Relaxed structures from a DFT study of these cases:
- Sc in place of one Si atom in the top plane of the Mo/Si-terminated tetragonal MoSi2(110) surface
- Sc in place of one Si atom 2.3 Å below the Mo/Si-terminated tetragonal MoSi2(110) surface
- Sc in place of one Si atom 4.5 Å below the Mo/Si-terminated tetragonal MoSi2(110) surface

They can include metastable forms, forms that only their symmetry keeps from distorting, and reference structures, such as a clean host or a free molecule. Many lattices were held, and may come from another functional. Learned potentials proposed many of the starting structures, and made any amorphous part.

A slab (18 Mo, 1 Sc and 35 Si atoms), relaxed in rev-vdW-DF2 with the first 18 atoms held:
54
Lattice="7.8727 0 0 -3.9298 6.8142 0 0 0 24.9" pbc="T T F"
Si -0.647 1.121 5.5
Mo 1.969 1.136 5.5
Si 4.585 1.15 5.5
Mo -1.965 3.407 5.5
Si 0.651 3.421 5.5
Si 3.292 3.393 5.5
Si -3.283 5.693 5.5
Si -0.642 5.664 5.5
Mo 1.974 5.678 5.5
Mo 0 0 7.773
Si 2.616 0.014 7.773
Si -1.318 2.286 7.773
Si 1.322 2.257 7.773
Mo 3.938 2.271 7.773
Si -2.612 4.529 7.773
Mo 0.004 4.543 7.773
Si 2.62 4.557 7.773
Si 1.327 6.8 7.773
Mo 1.969 1.136 10.03
Mo -1.965 3.408 10.033
Mo 1.973 5.679 10.03
Si -0.649 1.125 10.057
Si 4.588 1.147 10.052
Si 0.653 3.417 10.052
Si 3.289 3.397 10.051
Si -3.28 5.687 10.053
Si -0.645 5.669 10.051
Si 2.618 0 12.324
Si -1.321 2.29 12.339
Si 1.316 2.263 12.316
Mo 3.936 2.272 12.297
Si -2.617 4.537 12.338
Mo 0.005 4.545 12.297
Si 2.631 4.548 12.324
Mo -3.927 6.809 12.298
Si 1.325 6.808 12.316
Mo 1.965 1.134 14.53
Mo 1.977 5.681 14.53
Si -0.653 1.133 14.583
Si 4.58 1.142 14.595
Mo -1.957 3.394 14.568
Si 0.66 3.422 14.595
Si 3.307 3.402 14.637
Si -0.659 5.656 14.637
Si -3.269 5.669 14.699
Mo -0.051 0.087 16.758
Mo 3.875 2.203 16.777
Si 1.319 2.272 16.808
Mo 0.095 4.564 16.777
Si 1.315 6.81 16.808
Si 2.581 0.025 16.85
Si -1.345 2.332 16.898
Si 2.628 4.593 16.85
Sc -2.638 4.574 17.528

A slab (18 Mo, 1 Sc and 35 Si atoms), relaxed in rev-vdW-DF2 with the first 18 atoms held:
54
Lattice="7.8727 0 0 -3.9298 6.8142 0 0 0 24.9" pbc="T T F"
Si -0.647 1.121 5.5
Mo 1.969 1.136 5.5
Si 4.585 1.15 5.5
Mo -1.965 3.407 5.5
Si 0.651 3.421 5.5
Si 3.292 3.393 5.5
Si -3.283 5.693 5.5
Si -0.642 5.664 5.5
Mo 1.974 5.678 5.5
Mo 0 0 7.773
Si 2.616 0.014 7.773
Si -1.318 2.286 7.773
Si 1.322 2.257 7.773
Mo 3.938 2.271 7.773
Si -2.612 4.529 7.773
Mo 0.004 4.543 7.773
Si 2.62 4.557 7.773
Si 1.327 6.8 7.773
Mo 1.971 1.133 10.033
Mo 5.907 3.405 10.031
Si -0.644 5.666 10.046
Mo 1.976 5.678 10.031
Si 4.593 1.144 10.055
Si 7.22 1.122 10.051
Si 0.654 3.416 10.054
Si 3.294 3.398 10.052
Si 4.591 5.683 10.055
Si 2.597 0.046 12.285
Mo 7.863 0.001 12.295
Si 1.314 2.27 12.339
Mo 3.942 2.28 12.295
Si 6.56 2.264 12.313
Mo 0.023 4.511 12.264
Si 2.636 4.541 12.313
Si -2.585 4.548 12.354
Si 1.297 6.786 12.354
Si -0.649 1.128 14.629
Mo 1.916 1.228 14.626
Si 4.624 1.215 14.624
Mo 5.891 3.342 14.571
Si 3.286 3.398 14.628
Mo 2.038 5.66 14.571
Si 4.514 5.692 14.624
Si 0.645 3.432 14.651
Sc -0.684 5.736 14.671
Mo 3.97 2.293 16.81
Mo 3.907 6.797 16.81
Si 6.526 2.244 16.885
Si 1.321 2.259 16.932
Si -2.533 4.533 16.855
Mo 0.049 4.464 16.934
Si 2.67 4.56 16.885
Si 1.283 6.734 16.855
Si 2.569 0.094 17.081

A slab (18 Mo, 1 Sc and 35 Si atoms), relaxed in rev-vdW-DF2 with the first 18 atoms held:
54
Lattice="7.8727 0 0 -3.9298 6.8142 0 0 0 24.9" pbc="T T F"
Si -0.647 1.121 5.5
Mo 1.969 1.136 5.5
Si 4.585 1.15 5.5
Mo -1.965 3.407 5.5
Si 0.651 3.421 5.5
Si 3.292 3.393 5.5
Si -3.283 5.693 5.5
Si -0.642 5.664 5.5
Mo 1.974 5.678 5.5
Mo 0 0 7.773
Si 2.616 0.014 7.773
Si -1.318 2.286 7.773
Si 1.322 2.257 7.773
Mo 3.938 2.271 7.773
Si -2.612 4.529 7.773
Mo 0.004 4.543 7.773
Si 2.62 4.557 7.773
Si 1.327 6.8 7.773
Mo 1.956 1.136 10.026
Si 4.566 1.183 10.019
Mo -1.958 3.419 10.026
Si 0.65 3.399 10.047
Mo 1.994 5.644 9.986
Si -3.263 5.683 10.047
Si 7.197 1.104 10.085
Si 3.282 3.41 10.055
Si -0.613 5.68 10.085
Si 2.554 0.015 12.336
Si -1.288 2.34 12.336
Si 1.323 2.277 12.345
Mo 3.884 2.366 12.33
Mo -0.023 4.473 12.334
Si 5.243 4.538 12.345
Si 2.621 4.555 12.343
Mo -3.856 6.803 12.334
Sc 5.221 0.048 12.382
Mo 1.96 1.126 14.619
Si 7.214 1.088 14.621
Mo -1.952 3.41 14.619
Si -0.608 5.657 14.621
Si 4.568 1.179 14.727
Si 0.651 3.394 14.657
Si 3.292 3.392 14.657
Mo 2.005 5.624 14.692
Si -3.26 5.679 14.657
Mo 3.942 2.264 16.836
Mo 0.003 4.528 16.818
Mo -3.917 6.808 16.818
Si 2.613 0.012 16.887
Si 1.334 2.231 16.911
Si -1.315 2.287 16.887
Si -2.595 4.505 16.911
Si 2.617 4.563 16.926
Si 1.343 6.771 16.951
